According to r2SCAN meta-GGA, BaCu₂ (space group P6/mmm, No. 191) (element: H) has a mean binding energy of H in the voids of 0.53 eV per atom, a swelling on filling with H of 25.9 %, a H atoms taken up per formula unit of 4 and an energy above rivals once filled with H of 9 meV per atom. According to r2SCAN meta-GGA, La₂Au₂In (space group P4/mbm, No. 127) (element: H) has a mean binding energy of H in the voids of 0.17 eV per atom, a swelling on filling with H of 5.3 %, a H atoms taken up per formula unit of 2, an energy above rivals once filled with H of 88 meV per atom and a size of the change of volume for each H atom added of 3.5 Å³. According to r2SCAN meta-GGA, orthorhombic Ca₂Si (element: H) has a mean binding energy of H in the voids of 0.33 eV per atom, a swelling on filling with H of 9.0 %, a H atoms taken up per formula unit of 2, an energy above rivals once filled with H of 188 meV per atom and a size of the change of volume for each H atom added of 3.7 Å³. At the r2SCAN meta-GGA level, ErRh₂Cd (space group Fm3̄m, No. 225) (element: H) (remark: 4f levels left out) shows a mean binding energy of H in the voids of 0.34 eV per atom, a swelling on filling with H of 5.1 %, a H atoms taken up per formula unit of 1, an energy above rivals once filled with H of 29 meV per atom and a volume that each H atom adds of 3.5 Å³. According to r2SCAN meta-GGA, CsCl-type YZn (element: H) has a mean binding energy of H in the voids of 0.42 eV per atom, a swelling on filling with H of 25.1 %, a H atoms taken up per formula unit of 3 and an energy above rivals once filled with H of 166 meV per atom. According to r2SCAN meta-GGA, Ca₂Pd₂In (space group C2/c, No. 15) has a mean binding energy of H in the voids of 0.24 eV per atom, a swelling on filling with H of 5.0 %, a H atoms taken up per formula unit of 2, an energy above rivals once filled with H of 76 meV per atom and a mean binding energy of the H that fills it of 0.24 eV. According to r2SCAN meta-GGA, GdZnSn (space group P3m1) (element: H) has a mean binding energy of H in the voids of 0.36 eV per atom, a swelling on filling with H of 1.8 %, an energy above rivals once filled with H of 30 meV per atom, a volume that each H atom adds of 1.3 Å³ and a mean binding energy of the H that fills it of 0.36 eV. According to r2SCAN meta-GGA, L12 TmPt₃ (element: H) (remark: 4f levels left out) has a mean binding energy of H in the voids of -0.07 eV per atom, a swelling on filling with H of 6.2 %, a H atoms taken up per formula unit of 1, an energy above rivals once filled with H of 13 meV per atom and a volume that each H atom adds of 4.1 Å³. At the r2SCAN meta-GGA level, La₂Ni₃Ir (space group R3̄m, No. 166) (element: H) shows a mean binding energy of H in the voids of 0.41 eV per atom, a swelling on filling with H of 44.9 %, a H atoms taken up per formula unit of 6 and an energy above rivals once filled with H of 47 meV per atom. At the r2SCAN meta-GGA level, CaZnIn (space group P-62m) (element: H) shows a mean binding energy of H in the voids of 0.54 eV per atom, a swelling on filling with H of -0.1 %, a H atoms taken up per formula unit of 0.67, an energy above rivals once filled with H of 65 meV per atom and a size of the change of volume for each H atom added of 0.2 Å³. According to r2SCAN meta-GGA, Li₂Cu₃Al (space group P4/mmm, No. 123) (element: H) has a mean binding energy of H in the voids of 0.53 eV per atom, a swelling on filling with H of 1.9 %, a H atoms taken up per formula unit of 1, an energy above rivals once filled with H of 131 meV per atom and a size of the change of volume for each H atom added of 1.4 Å³. According to r2SCAN meta-GGA, YCuGa (space group Imm2) (element: H) has a mean binding energy of H in the voids of 0.40 eV per atom, a swelling on filling with H of 2.3 %, a H atoms taken up per formula unit of 0.5 and an energy above rivals once filled with H of 36 meV per atom. According to r2SCAN meta-GGA, U₃Rh₂PtZn₃ (space group P6̄2m, No. 189) (element: H) has a mean binding energy of H in the voids of 0.08 eV per atom, a swelling on filling with H of 5.6 %, a H atoms taken up per formula unit of 2, an energy above rivals once filled with H of 92 meV per atom and a volume that each H atom adds of 4.8 Å³. According to r2SCAN meta-GGA, LaYCu₂Ge₂ (space group P3̄m1, No. 164) (element: H) has a mean binding energy of H in the voids of 0.32 eV per atom, a swelling on filling with H of 2.4 %, a H atoms taken up per formula unit of 2, an energy above rivals once filled with H of 26 meV per atom and a size of the change of volume for each H atom added of 1.4 Å³. At the r2SCAN meta-GGA level, Gd₂InGe₂ (space group P4/mbm, No. 127) (element: H) shows a mean binding energy of H in the voids of -0.07 eV per atom, a swelling on filling with H of 7.2 %, a H atoms taken up per formula unit of 2, an energy above rivals once filled with H of 102 meV per atom and a size of the change of volume for each H atom added of 4.2 Å³.